First-principles data

Calculations on gas-phase protolytic ligand exchange between VCl₄ and (CH₃)₂NNH₂ forming V(CH₃N(CH₃)NH)Cl₃ and HCl with ωB97M-V//ωB97X-D3(BJ) yield a κ<sub>Eckart</sub> (highest TS, 100 °C) of 1, a κ<sub>Eckart</sub> (highest TS, 200 °C) of 1, a κ<sub>Eckart</sub> (highest TS, 300 °C) of 1 and a κ<sub>Eckart</sub> (highest TS, 400 °C) of 1.

Calculations on the protolysis reaction VCl<sub>4</sub>(g) + (CH<sub>3</sub>)<sub>3</sub>CNH<sub>2</sub>(g) → V((CH<sub>3</sub>)<sub>3</sub>CNH)Cl<sub>3</sub>(g) + HCl(g) with ωB97M-V//ωB97X-D3(BJ) yield a κ<sub>Eckart</sub> (highest TS, 100 °C) of 1.8, a κ<sub>Eckart</sub> (highest TS, 200 °C) of 1.4, a κ<sub>Eckart</sub> (highest TS, 300 °C) of 1.3 and a κ<sub>Eckart</sub> (highest TS, 400 °C) of 1.2.

Calculations on the ligand-exchange pathway from SiHCl<sub>3</sub> + GeH<sub>4</sub> to SiH<sub>2</sub>Cl<sub>2</sub> + GeH<sub>3</sub>Cl in the gas phase with ωB97M-V//ωB97X-D3(BJ) yield a κ<sub>Eckart</sub> (highest TS, 100 °C) of 1.1, a κ<sub>Eckart</sub> (highest TS, 200 °C) of 1, a κ<sub>Eckart</sub> (highest TS, 300 °C) of 1 and a κ<sub>Eckart</sub> (highest TS, 400 °C) of 1.

With ωB97M-V//ωB97X-D3(BJ), we obtain for gas-phase RuOF<sub>4</sub> + CH<sub>3</sub>CH(CH<sub>3</sub>)OH ⟶ RuO(CH<sub>3</sub>CH(CH<sub>3</sub>)O)F<sub>3</sub> + HF a κ<sub>Eckart</sub> (highest TS, 100 °C) of 1, a κ<sub>Eckart</sub> (highest TS, 200 °C) of 1, a κ<sub>Eckart</sub> (highest TS, 300 °C) of 1 and a κ<sub>Eckart</sub> (highest TS, 400 °C) of 1.

Calculations on the gas-phase ligand exchange WH3Cl2 + SiH4 → WH4Cl + SiH3Cl with ωB97M-V//ωB97X-D3(BJ) yield a κ<sub>Eckart</sub> (highest TS, 100 °C) of 1, a κ<sub>Eckart</sub> (highest TS, 200 °C) of 1, a κ<sub>Eckart</sub> (highest TS, 300 °C) of 1 and a κ<sub>Eckart</sub> (highest TS, 400 °C) of 1.

With ωB97M-V//ωB97X-D3(BJ) (ωB97X-V for some structures), we obtain for the gas-phase insertion reaction of GeH<sub>2</sub> with WF<sub>6</sub> giving W(GeH<sub>2</sub>F)F<sub>5</sub> a κ<sub>Eckart</sub> (highest TS, 100 °C) of 1, a κ<sub>Eckart</sub> (highest TS, 200 °C) of 1, a κ<sub>Eckart</sub> (highest TS, 300 °C) of 1 and a κ<sub>Eckart</sub> (highest TS, 400 °C) of 1.

With ωB97M-V//ωB97X-D3(BJ), we obtain for the ligand-exchange pathway from MoO<sub>2</sub>Br<sub>2</sub> + Ga(CH<sub>3</sub>)<sub>3</sub> to MoO<sub>2</sub>(CH<sub>3</sub>)Br + Ga(CH<sub>3</sub>)<sub>2</sub>Br in the gas phase a κ<sub>Eckart</sub> (highest TS, 100 °C) of 1, a κ<sub>Eckart</sub> (highest TS, 200 °C) of 1, a κ<sub>Eckart</sub> (highest TS, 300 °C) of 1 and a κ<sub>Eckart</sub> (highest TS, 400 °C) of 1.

Calculations on the gas-phase abstraction SiHCl3 + GeH3 → SiHCl2 + GeH3Cl with ωB97M-V//ωB97X-D3(BJ) yield a κ<sub>Eckart</sub> (highest TS, 100 °C) of 1.1, a κ<sub>Eckart</sub> (highest TS, 200 °C) of 1.1, a κ<sub>Eckart</sub> (highest TS, 300 °C) of 1 and a κ<sub>Eckart</sub> (highest TS, 400 °C) of 1.

With ωB97M-V//ωB97X-D3(BJ), we obtain for the gas-phase protolysis WF6 + HBr → WBrF5 + HF a κ<sub>Eckart</sub> (highest TS, 100 °C) of 1.3, a κ<sub>Eckart</sub> (highest TS, 200 °C) of 1.2, a κ<sub>Eckart</sub> (highest TS, 300 °C) of 1.1 and a κ<sub>Eckart</sub> (highest TS, 400 °C) of 1.1.

Calculations on gas-phase WOF<sub>4</sub> + HN(CH<sub>3</sub>)<sub>2</sub> ⟶ WO(N(CH<sub>3</sub>)<sub>2</sub>)F<sub>3</sub> + HF with ωB97M-V//ωB97X-D3(BJ) yield a κ<sub>Eckart</sub> (highest TS, 100 °C) of 1, a κ<sub>Eckart</sub> (highest TS, 200 °C) of 1, a κ<sub>Eckart</sub> (highest TS, 300 °C) of 1 and a κ<sub>Eckart</sub> (highest TS, 400 °C) of 1.

With ωB97M-V//ωB97X-D3(BJ), we obtain for IrCl₃ + N₂O → IrOCl₃ + N₂ (O transfer, gas phase) an Eckart-barrier tunnelling transmission coefficient at 100 °C for the highest saddle point along the triplet reaction path of 1.6, an Eckart-barrier tunnelling transmission coefficient at 200 °C for the highest saddle point along the triplet reaction path of 1.3, an Eckart-barrier tunnelling transmission coefficient at 300 °C for the highest saddle point along the triplet reaction path of 1.2 and an Eckart-barrier tunnelling transmission coefficient at 400 °C for the highest saddle point along the triplet reaction path of 1.2.

Calculations on the gas-phase abstraction TiCpCl3 + SiCl3 → TiCpCl2 + SiCl4 with ωB97M-V//ωB97X-D3(BJ) yield a κ<sub>Eckart</sub> (highest TS, 100 °C) of 1, a κ<sub>Eckart</sub> (highest TS, 200 °C) of 1, a κ<sub>Eckart</sub> (highest TS, 300 °C) of 1 and a κ<sub>Eckart</sub> (highest TS, 400 °C) of 1.

With ωB97M-V//ωB97X-D3(BJ), we obtain for the gas-phase ligand exchange SnCl2 + SiH2I2 → SnClI + SiH2ClI a κ<sub>Eckart</sub> (highest TS, 100 °C) of 1, a κ<sub>Eckart</sub> (highest TS, 200 °C) of 1, a κ<sub>Eckart</sub> (highest TS, 300 °C) of 1 and a κ<sub>Eckart</sub> (highest TS, 400 °C) of 1.

Calculations on the reaction of Si(CH<sub>3</sub>)<sub>2</sub>(OH)<sub>2</sub> with H<sub>2</sub>O to form Si(CH<sub>3</sub>)(OH)<sub>3</sub> and CH<sub>4</sub> in the gas phase with ωB97M-V//ωB97X-D3(BJ) yield a κ<sub>Eckart</sub> (highest TS, 100 °C) of 3.7, a κ<sub>Eckart</sub> (highest TS, 200 °C) of 2.1, a κ<sub>Eckart</sub> (highest TS, 300 °C) of 1.6 and a κ<sub>Eckart</sub> (highest TS, 400 °C) of 1.4.

Calculations on the gas-phase protolysis RhCl3 + (CH3)2NNH2 → Rh(CH3N(CH3)NH)Cl2 + HCl with ωB97M-V//ωB97X-D3(BJ) yield a κ<sub>Eckart</sub> (highest TS, 100 °C) of 1, a κ<sub>Eckart</sub> (highest TS, 200 °C) of 1, a κ<sub>Eckart</sub> (highest TS, 300 °C) of 1 and a κ<sub>Eckart</sub> (highest TS, 400 °C) of 1.

With ωB97M-V//ωB97X-D3(BJ), we obtain for the gas-phase oxidative addition TaHCp2 + Si2H6 → TaH(SiH3)2Cp2 (remark: spin-contaminated) an Eckart tunneling correction factor for the highest transition state on the singlet pathway at 100 °C of 1, an Eckart tunneling correction factor for the highest transition state on the singlet pathway at 200 °C of 1, an Eckart tunneling correction factor for the highest transition state on the singlet pathway at 300 °C of 1 and an Eckart tunneling correction factor for the highest transition state on the singlet pathway at 400 °C of 1.

Calculations on TiI₄ + GeH₂ → Ti(GeH₂I)I₃ (insertion, gas phase) with ωB97M-V//ωB97X-D3(BJ) yield a κ<sub>Eckart</sub> (highest TS, 100 °C) of 1, a κ<sub>Eckart</sub> (highest TS, 200 °C) of 1, a κ<sub>Eckart</sub> (highest TS, 300 °C) of 1 and a κ<sub>Eckart</sub> (highest TS, 400 °C) of 1.

With ωB97M-V//ωB97X-D3(BJ), we obtain for the reaction of Nb(CH<sub>3</sub>)<sub>3</sub>Cl<sub>2</sub> with CH<sub>3</sub>OH to form Nb(CH<sub>3</sub>O)(CH<sub>3</sub>)<sub>2</sub>Cl<sub>2</sub> and CH<sub>4</sub> in the gas phase a κ<sub>Eckart</sub> (highest TS, 100 °C) of 3.2, a κ<sub>Eckart</sub> (highest TS, 200 °C) of 2, a κ<sub>Eckart</sub> (highest TS, 300 °C) of 1.6 and a κ<sub>Eckart</sub> (highest TS, 400 °C) of 1.4.